## CuHgSi3As5 in P1
LAK results
computed difference between the direct and fundamental band gaps (LAK): 0.08 eV